Calculated properties

We ran r2SCAN, against HSE06's band edges on P on S's site in ZnBeS2 (space group R3m) and found that its acceptor CTL w.r.t. VBM is 1.27 eV and its energy separation between the deepest defect level and the nearest band edge is 1.27 eV.

When mercury at the aluminum position (Hg_Al) in CuAu-I InAlAs2 is calculated with r2SCAN+rVV10, against HSE06's band edges, the acceptor CTL w.r.t. VBM is 0.10 eV and the energy separation between the deepest defect level and the nearest band edge is 0.10 eV.

We ran r2SCAN, against HSE06's band edges on silver at the zinc position (Ag_Zn) in Er2ZnS4 (space group Pnma, orthorhombic) (remark: 4f levels left out) and found that its acceptor CTL w.r.t. VBM is 0.73 eV and its energy separation between the deepest defect level and the nearest band edge is 0.73 eV.

We ran a hydrogen-like model (on r2SCAN+rVV10's band mass) on a fluorine interstitial defect (F_i) in ZnInAsSe (space group R3m, rhombohedral) (remark: a hydrogen-like estimate) and found that its acceptor CTL w.r.t. VBM is 0.04 eV and its energy separation between the deepest defect level and the nearest band edge is 0.04 eV.

We ran a hydrogen-like model (on r2SCAN+rVV10's band mass) on a fluorine interstitial defect (F_i) in GaAlSb2 (space group P-4m2, tetragonal) (remark: a hydrogen-like estimate) and found that its acceptor CTL w.r.t. VBM is 0.02 eV and its energy separation between the deepest defect level and the nearest band edge is 0.02 eV.

We ran r2SCAN, against HSE06's band edges on lithium at the magnesium position (Li_Mg) in forsterite (Mg2SiO4) (space group Pnma, orthorhombic) and found that its acceptor CTL w.r.t. VBM is 1.85 eV and its energy separation between the deepest defect level and the nearest band edge is 1.85 eV.

We ran r2SCAN, against HSE06's band edges on Cu on Mg's site in rock-salt MgSe (space group Fm-3m) and found that its acceptor CTL w.r.t. VBM is 1.48 eV and its energy separation between the deepest defect level and the nearest band edge is 1.18 eV.

We ran r2SCAN+rVV10, against HSE06's band edges on magnesium at the aluminum position (Mg_Al) in Al2GeTe (space group I-42d, tetragonal) and found that its acceptor CTL w.r.t. VBM is 0.28 eV and its energy separation between the deepest defect level and the nearest band edge is 0.28 eV.

When cadmium at the indium position (Cd_In) in Cu2InAlTe4 (space group I-4, tetragonal) is calculated with a hydrogen-like model (on r2SCAN+rVV10's band mass) (remark: a hydrogen-like estimate), the acceptor CTL w.r.t. VBM is 0.05 eV and the energy separation between the deepest defect level and the nearest band edge is 0.05 eV.

When vanadium at the gallium position in ZB GaAs is calculated with r2SCAN, against HSE06's band edges, the acceptor CTL w.r.t. VBM is 1.27 eV and the energy separation between the deepest defect level and the nearest band edge is 0.08 eV.

When Cu on Mg's site in MgCdSi2As4 (space group I-4) is calculated with r2SCAN, against HSE06's band edges, the acceptor CTL w.r.t. VBM is 0.59 eV and the energy separation between the deepest defect level and the nearest band edge is 0.59 eV.

When bismuth at the germanium position (Bi_Ge) in Sn3GeO5 (space group P2_1, monoclinic) is calculated with r2SCAN, against HSE06's band edges, the acceptor CTL w.r.t. VBM is 0.23 eV and the energy separation between the deepest defect level and the nearest band edge is 0.23 eV.

When antimony at the selenium position (Sb_Se) in MgZn2Se3 (space group Cc, monoclinic) is calculated with r2SCAN, against HSE06's band edges, the acceptor CTL w.r.t. VBM is 1.43 eV and the energy separation between the deepest defect level and the nearest band edge is 1.35 eV.

When potassium at the barium position (K_Ba) in Ba2Y2O5 (space group C2/m, monoclinic) is calculated with r2SCAN, against HSE06's band edges, the acceptor CTL w.r.t. VBM is 0.88 eV and the energy separation between the deepest defect level and the nearest band edge is 0.88 eV.

When B on Si's site in SiO2 (space group Ibam) is calculated with r2SCAN, against HSE06's band edges, the acceptor CTL w.r.t. VBM is 2.86 eV and the energy separation between the deepest defect level and the nearest band edge is 2.86 eV.

When scandium at the tin position (Sc_Sn) in MgBeSn2As4 (space group I-4, tetragonal) is calculated with a hydrogen-like model (on r2SCAN+rVV10's band mass) (remark: a hydrogen-like estimate), the acceptor CTL w.r.t. VBM is 0.04 eV and the energy separation between the deepest defect level and the nearest band edge is 0.04 eV.